OH-terminated amorphous SiO₂ (4.1 OH nm⁻²), reaction O-[C5H13O2Si]* + MoF6 → O-MoF5* + [C5H13O2Si]F at a full inhibitor layer of trimethoxy(propyl)silane (bound by Si(nPr)(OMe)3 + H* → SiC5H13O2* + CH4O; 2.8 per nm²), less one molecule per cell,, 1.45 nm² surface unit cell
functional: HSE06-D3(BJ)//r²SCAN+rVV10
remark: not checked against measurements; from a constrained structure, not a true saddle; one patch of a glass that a learned potential made; the slab has a lower form
saddle-point energy relative to the isolated reactants: 1.48 eV
activation barrier from the adsorbed state: 2.02 eV

OH-terminated amorphous TiO₂ (4.1 OH nm⁻²), reaction O-H* + Hf(NMe2)4 → O-Hf(NMe2)3* + HNMe2 (Hf(NMe2)4 = tetrakis(dimethylamido)hafnium) at a full inhibitor layer of acetylacetone (enol) (bound by Hacac + OH* → C5H7O2* + H2O; 2.0 per nm²), 1.46 nm² surface unit cell
functional: HSE06-D3(BJ)//r²SCAN+rVV10
remark: not checked against measurements; one patch of a glass that a learned potential made
saddle-point energy relative to the isolated reactants: -0.45 eV
activation barrier from the adsorbed state: 0.72 eV
ΔE‡ shift of the TS level by the inhibitor (inhibited − uninhibited, best site on each): 1.88 eV
final-state energy with products adsorbed, relative to reactants at infinite separation: -2.01 eV
ΔE_r for non-interacting reactants going to non-interacting products: -1.56 eV

bare W(110) slab, reaction [CH3S]* + HfCp(NMe2)3 → NMe2* + [CH3S]Hf(C5H5)(NMe2)2 (HfCp(NMe2)3 = (cyclopentadienyl)tris(dimethylamido)hafnium) at a full inhibitor layer of methanethiol (bound by MeSH → CH3S* + ½ H2; 8.1 per nm²), less one molecule per cell,, 1.48 nm² surface unit cell
functional: r²SCAN+rVV10
remark: not checked against measurements; from a constrained structure, not a true saddle; the reference layer relaxed to a lower form
saddle-point energy relative to the isolated reactants: 4.49 eV
activation barrier from the adsorbed state: 5.22 eV

bare Cu(111) slab, reaction HfCpCl3 → Hf(C5H5)Cl2* + Cl* (HfCpCl3 = trichloro(cyclopentadienyl)hafnium) at a full inhibitor layer of aniline (bound by aniline → C6H6N* + ½ H2; 5.4 per nm²), less one molecule per cell,, 1.48 nm² surface unit cell
functional: r²SCAN+rVV10
remark: not checked against measurements
saddle-point energy relative to the isolated reactants: 1.50 eV
activation barrier from the adsorbed state: 2.05 eV
ΔE‡ shift of the TS level by the inhibitor (inhibited − uninhibited, best site on each): 2.59 eV
final-state energy with products adsorbed, relative to reactants at infinite separation: 0.08 eV

bare Ru(0001) slab, reaction C2H3O2* + H2O → AcOH + OH* at a full inhibitor layer of acetic acid (bound by AcOH → C2H3O2* + ½ H2; 7.6 per nm²), 1.57 nm² surface unit cell
functional: optB88-vdW//r²SCAN+rVV10
remark: r2SCAN+rVV10 missed its lab check on layers' densities and losses
saddle-point energy relative to the isolated reactants: 0.77 eV
final-state energy with products adsorbed, relative to reactants at infinite separation: 0.63 eV
ΔE_r for non-interacting reactants going to non-interacting products: 1.50 eV
desorption energy E_des of the gas-phase product: 0.86 eV

a-Si₃N₄ slab terminated by NH₂ (4.3 nm⁻²) and NH (4.3 nm⁻²), reaction N-H* + Hf(NMe2)4 → N-Hf(NMe2)3* + HNMe2 (Hf(NMe2)4 = tetrakis(dimethylamido)hafnium) at a full inhibitor layer of acetylacetone (enol) (bound by Hacac + NH2* → C5H7O2* + NH3; 3.4 per nm²), 1.16 nm² surface unit cell
functional: HSE06-D3(BJ)//r²SCAN+rVV10
remark: not checked against measurements; from a constrained structure, not a true saddle; its edge-sharing tetrahedra may be unusually reactive; one patch of a glass that a learned potential made; the slab has a lower form
saddle-point energy relative to the isolated reactants: 5.07 eV
activation barrier from the adsorbed state: 6.00 eV
ΔE‡ shift of the TS level by the inhibitor (inhibited − uninhibited, best site on each): 6.00 eV

amorphous-phase TiSi₂O₆, reaction Ti-O + H2O → Ti-OH + H-O of one molecule with one Ti-O bond, at a representative 1.79 Å Ti–O bond, with the attacked Ti coordinated by 4 O, and the leaving O by 1 Si and 1 Ti at 165° to that bond
functional: PBE0-D3(BJ) on r²SCAN+rVV10 geometries
remark: barely checked against measurements; a learned potential made the glass; other bonds change too; probably about 0.2 eV too low, to judge by coupled cluster on molecules; the search is unsure in glasses with a metal; the attacked bond doesn't fully break; counted from a lower form of the glass
relative TS energy ΔE_TS (w.r.t. the gas-phase reactant and guest-free glass): 0.52 eV

OH-terminated amorphous Al₂O₃ (7.2 OH nm⁻²), reaction MoCl5 → MoCl4* + Cl* at a full inhibitor layer of methanesulfonic acid (bound by MeSO3H + OH* → CH3SO3* + H2O; 3.6 per nm²), less one molecule per cell,, 1.11 nm² surface unit cell
functional: optB88-vdW//r²SCAN+rVV10
remark: not checked against measurements; an unconfirmed saddle; one patch of a glass that a learned potential made; the slab has a lower form
saddle-point energy relative to the isolated reactants: -0.70 eV
activation barrier from the adsorbed state: 0.50 eV
ΔE‡ shift of the TS level by the inhibitor (inhibited − uninhibited, best site on each): 0.88 eV